compound & space group & functional & result & measured \\
\hline
KPbYBr6 & P-31c & r²SCAN+rVV10 & E(VB) − E(VB−1) 0.00 eV & - \\
MgZnHfO4 & Imma & r²SCAN shifted to the HSE06 gap & na(589 nm) 1.87; index of refraction for b-polarized light (589 nm) 1.94; c-axis refractive index at 589 nm 1.95 & - \\
C8H7N5O2 & P-1 & r²SCAN+rVV10 & occupation n_2p per N atom 2.8; occupied N 2p band center relative to the valence band maximum -4.48 eV & - \\
Sr4TeSe3 & P2/c & r²SCAN+rVV10 & stiffness matrix element C46 11.4 GPa & - \\
PdAuSn4 & P2_1/c & r²SCAN & nearest-neighbour bond length d(Pd–Sn) 2.69 angstrom; nearest-neighbour bond length d(Au–Sn) 2.74 angstrom & - \\
La2TeF4 & R-3m & r²SCAN shifted to the HSE06 gap & refractive index n (λ → ∞) 2.14; clamped-ion dielectric permittivity ε(∞) 4.59; RI at 589 nm 2.25; Δn (long-wavelength limit) 0.056; birefringence at 589 nm 0.053; reciprocal dispersive power 14 & - \\
YMg2Al5 & I4/mmm & r²SCAN & intraband plasma frequency 5.53 eV; RMS Fermi velocity 7.79 ×10⁵ m/s; ρ·λ 13.7 ×10⁻¹⁶ Ω m²; lowest free-carrier plasma energy 5.41 eV; Drude plasma energy (maximum over directions) 5.76 eV; resistivity scaling figure of merit ρλ for the best axis 12.4 ×10⁻¹⁶ Ω m² & - \\
Sc2Cu2Ge3 & Cmcm & r²SCAN & CIELAB lightness L* 77; color coordinate a* -1; color parameter b* 0.00; CIELAB chroma C* 1 & - \\
Ta2VPt & P4_2/mmc & r²SCAN & unscreened free-carrier plasma energy ħω_p 2.79 eV; lowest unscreened intraband plasma energy over electric-field directions 2.33 eV; lowest plasmon energy 16.90 eV; plasmonic quality factor −ε1/ε2 at 633 nm 0.05; solar-weighted absorptance of an optically thick sample 36 %; luminous transmittance of a 10 nm thick film 14 % & - \\
cesium ferrate(VI) & Pnma & r²SCAN+U & nearest-neighbour bond length d(Fe–O) 1.64 angstrom; nearest-neighbour bond length d(Cs–O) 3.02 angstrom & - \\
Mn2RuRh9 & P4/mmm & r²SCAN & first-neighbor distance r(Rh–Rh) 2.66 angstrom; nearest-neighbour bond length d(Ru–Rh) 2.66 angstrom; nearest-neighbour bond length d(Mn–Rh) 2.68 angstrom & - \\
tungsten diselenide & P-6m2 & r²SCAN+rVV10 & K0 50 GPa & WSe2 (P63/mmc): bulk modulus 72 GPa \\
RbIn2UBr6 & R3 & r²SCAN+U & average QTAIM atomic volume of Rb 29.1 Å^3; average QTAIM atomic volume of In 34.0 Å^3; average QTAIM atomic volume of U 23.4 Å^3; average QTAIM atomic volume of Br 43.6 Å^3 & - \\
BaZn2AlSi & I4mm & r²SCAN & Re εr at 633 nm wavelength 8.5; imaginary permittivity ε″ at 633 nm 18 & - \\
Rb2N2Te & C2/c & r²SCAN+rVV10 & electron effective mass m* 1.60 mₑ & - \\
Sr2Cu(SeO3)2Cl2 & P2_1/c & r²SCAN shifted to the HSE06 gap & refractive index at 589 nm normal to the ab plane 1.79; index of refraction for b-polarized light (589 nm) 1.84; na(589 nm) 1.90 & - \\
La3YGe2 & Immm & r²SCAN & occupation n_5d per La atom 2.1; centroid of the occupied La 5d PDOS (EF = 0) -1.52 eV; occupation n_4f per La atom 0.1; centroid of the occupied La 4f PDOS (EF = 0) -1.13 eV; occupation n_4d per Y atom 2.0; centroid of the occupied Y 4d PDOS (EF = 0) -1.46 eV & - \\
Sc7Pt2Te2 & Imm2 & r²SCAN & average QTAIM atomic volume of Sc 13.6 Å^3; average QTAIM atomic volume of Pt 38.8 Å^3; average QTAIM atomic volume of Te 37.0 Å^3 & - \\
Ag3O & P2_1/m & r²SCAN & Re εr at 633 nm wavelength 4.7; imaginary permittivity ε″ at 633 nm 8.9 & - \\
PtAlTaO6 & P4_2nm & r²SCAN & rigidity modulus 111 GPa; Young's modulus (Y) 289 GPa; Poisson's ratio ν 0.31; crystal density 8.77 g/cm3; K 247 GPa; universal elastic anisotropy index 1.8 & - \\
Ni2Ir & C2/m & r²SCAN & formation energy per atom 0.05 eV atom⁻¹ & - \\
ScNi5 & F-43m & r²SCAN & occupation n_3d per Sc atom 2.0; centroid of the occupied Sc 3d PDOS (EF = 0) -2.38 eV; occupation n_3d per Ni atom 8.8; centroid of the occupied Ni 3d PDOS (EF = 0) -2.04 eV & - \\
CrPdPt2 & P4/mmm & r²SCAN + spin-orbit coupling & orbital moment per Cr atom (M ∥ c) 0.043 μB; m_orb(Cr) for M ∥ a 0.067 μB & - \\
Ba3AlP3 & Pnma & r²SCAN+rVV10 shifted to the HSE06 gap & calculated absorption onset energy minus bandgap 0.39 eV; optical absorption edge at 10 μm⁻¹ (direct transitions only) 2.41 eV; optical absorption coefficient for vertical transitions at a wavelength of 589 nm 6.0 per μm; theoretical maximum power conversion efficiency of a 0.5 μm thick solar cell from direct absorption 22.1 % & - \\
TaNi6Sn & P4/mmm & r²SCAN & intraband plasma frequency 2.49 eV; RMS Fermi velocity 2.39 ×10⁵ m/s; ρ·λ 21.2 ×10⁻¹⁶ Ω m²; lowest free-carrier plasma energy 2.26 eV; Drude plasma energy (maximum over directions) 2.60 eV; resistivity scaling figure of merit ρλ for the best axis 19.7 ×10⁻¹⁶ Ω m² & - \\
Sc4PtCu2Ag & R-3m & r²SCAN & width of the photon-energy range with hyperbolic dispersion 0.00 eV; mean imaginary part of the interband dielectric function from 800 to 2500 nm 27 & - \\
Li5Mn5O12 & C2/m & r²SCAN+U & calculated band gap 1.00 eV & - \\
Tl5Rh2Cl12 & C2/m & r²SCAN+rVV10 & occupation n_6s per Tl atom 1.8; centroid of the occupied Tl 6s PDOS (EF = 0) -4.56 eV; occupation n_6p per Tl atom 0.9; occupation n_4d per Rh atom 7.7; centroid of the occupied Rh 4d PDOS (EF = 0) -3.14 eV; occupation n_3p per Cl atom 5.3 & - \\
AgZnIn & P3m1 & r²SCAN & spectral reflectance R(λ) at 450 nm 85 %; spectral reflectance R(λ) at 550 nm 82 %; spectral reflectance R(λ) at 633 nm 82 %; spectral reflectance R(λ) at 650 nm 82 % & - \\
TlBa2AcO5 & Cmc2_1 & r²SCAN & formation energy per atom -2.46 eV atom⁻¹ & - \\
bassanite (Ca2(SO4)2·H2O) & C2 & r²SCAN & mh at 14° to [100] 24 mₑ; mh* along b 29 mₑ; hole mass 14° off the ab-plane normal 32 mₑ & - \\
Zr2Rh5ZnB2 & P4/mbm & r²SCAN & unsigned quadrupole coupling constant (QCC) of Zn 4.95 MHz; highest-frequency Zn NQR line 1.48 MHz; electric field gradient (EFG) Vzz at boron nuclei -0.36 ×10²¹ V/m²; boron electric field gradient (EFG) asymmetry parameter 0.52; unsigned quadrupole coupling constant (QCC) of B 0.349 MHz; highest-frequency B NQR line 0.182 MHz & - \\